1. cubic W6PtAl (space group Pm-3): GGA-PBEsol formation energy -0.1 eV per atom
2. tetragonal IrPd8 (space group I4/mmm), on the lattice of IrFe8: r²SCAN (remark: doubtful: it relaxed to a cell whose proportions differ from the given one's by over 8%) density of states within about 0.2 eV of the Fermi level 1.387 states/eV per atom
3. trigonal TaTiW2Co8 (space group P3m1): r²SCAN formation energy 0.1 eV per atom
4. monoclinic Sr2FeNbO6 (space group C2/m): SevenNet-0 (machine-learned potential) (remark: not the ground state; without LO-TO splitting) highest zone-center phonon frequency 743 cm⁻¹